Task: estimate the r2SCAN ΔSCF on r2SCAN+rVV10 geometries result for an I atom (in I3Ti; bonded to Ti, and to Rh of the surface) of reacted TiI4 (split into I3Ti (on Rh) and I (on Rh)) on adsorbate-free Rh(111) (coverage = 1.01/nm2) (remark: not checked against measurements; other products may be lower).
Answer: core-level I 3d5/2 binding-energy shift (relative to I bonded to Ti in gaseous titanium tetraiodide, after adding the adsorbate-free surface's work function) -1.52 eV, initial-state part of the I 3d5/2 shift (relative to I bonded to Ti in gaseous titanium tetraiodide, after adding the adsorbate-free surface's work function) 0.59 eV and final-state (screening) part of the I 3d5/2 shift (relative to I bonded to Ti in gaseous titanium tetraiodide, after adding the adsorbate-free surface's work function) -2.11 eV

Task: estimate the r2SCAN result for an O atom (bonded to 1 In, 1 Ga and 2 Zn; 2.35 Å from the defect) at an O vacancy holding one H (charge -1; as H on metal; the missing O was bonded to 3 In and 1 Zn; nearest metals In at 2.0 Å, In at 2.1 Å, Zn at 2.4 Å, Zn at 3.2 Å and Zn at 3.2 Å) in amorphous In-Ga-Zn oxide (In:Ga:Zn = 2:1:3) (remark: such values missed their lab check; a learned potential made the glass; it may ionize in a larger cell; metals trap two of the electrons, and in HSE06 such forms are almost never as stable as charge +1; includes a lasting rearrangement of the glass).
Answer: quadrupole coupling C_Q of ¹⁷O -1.84 MHz and field-gradient asymmetry η 0.46

Q: What does HSE06-D3(BJ)//r2SCAN+rVV10 with a ωB97M-V cluster correction give for the reaction O-SiH2(NMe2)* + NH3 → O-SiH2(NH2)* + HNMe2 (co-reactant's ligand exchange; following O-H* + SiH2(NMe2)2 → O-SiH2(NMe2)* + HNMe2; the grafted Si is bonded to one O of the surface) on α-cristobalite SiO2(101) with 4.9 single silanols per nm² (1.63 nm² cell) (remark: r2SCAN+rVV10 missed its lab check on barriers; a higher saddle may lie on the way)?
A: The activation barrier (from the adsorbed state) is 0.81 eV, the transition-state energy (relative to the separated reactants) is 0.22 eV, the reverse barrier (from the adsorbed products) is 0.52 eV and the overall barrier (largest rise from any state to a later one, desorption included) is 0.81 eV.

Q: What does DD-PBE0 on HSE06 geometries give for Bi on Si's site next to a vacancy of Si in diamond cubic Si (space group Fd-3m) (charge +1, spin 1, about Cs symmetry, nucleus: Si with 4 Si at 2.36 Å, 5.92 Å from the atom with the most spin, mean of 2 alike) (remark: the ground state is unsure; the isotropic part lacks core polarization)?
A: The isotropic ²⁹Si hyperfine coupling a is -4.16 MHz and the axial ²⁹Si hyperfine coupling b (A∥ = a + 2b) is -1.15 MHz.

Q: What does r2SCAN give for diffusive transport of boron along the Σ3[1$\bar{1}$0](111) symmetric tilt GB in iridium (fcc) (remark: this method missed its lab check)?
A: The activation energy including any defect formation (along [1-10]) is 1.75 eV, the activation energy including any defect formation (along [11-2]) is 1.75 eV, the activation energy in the easiest direction minus the bulk's is -0.65 eV and the activation energy in the easiest direction minus the bulk's, plus the segregation energy is -0.62 eV.

Q: What does binary-encounter-Bethe (BEB) theory on G0W0 levels//ωB97X-D3(BJ) give for gaseous NiFCl (name: chlorofluoronickel) (remark: not checked against measurements)?
A: The total electron-impact ionization cross section at 15 eV is 0.543 Å², the total electron-impact ionization cross section at 20 eV is 1.96 Å², the total electron-impact ionization cross section at 30 eV is 4.09 Å², the total electron-impact ionization cross section at 50 eV is 6.21 Å², the total electron-impact ionization cross section at 70 eV is 6.98 Å² and the total electron-impact ionization cross section at 100 eV is 7.26 Å².

Q: What does r2SCAN give for Ru on the Al site at the coincidence interface between NiAl(110) and Si-terminated 3C-SiC(111) (1 solute per 1.16 nm², 10:14 surface unit cell match, twist angle 10.9°, SiC strain 1.4% and -0.6%) (remark: not checked against measurements; an idealized interface, with no sites tried inside the SiC; includes a transfer of charge that parted faces wouldn't have)?
A: The free-surface segregation energy from a substitutional site in bulk NiAl (negative if bound) (solute on the SiC fracture surface) is 0.63 eV.

Q: What does rev-vdW-DF2//r2SCAN+rVV10 give for the reaction Fe(CH3)* + 2 F* → Fe vacancy + FeF2(CH3)(g) at a top Fe atom (originally bonded to 5 F) on FeF3(01-12) at its fivefold site (1.33 nm² cell) (remark: not checked against measurements; its electronic state is in doubt)?
A: The desorption energy of the etch product is 3.63 eV.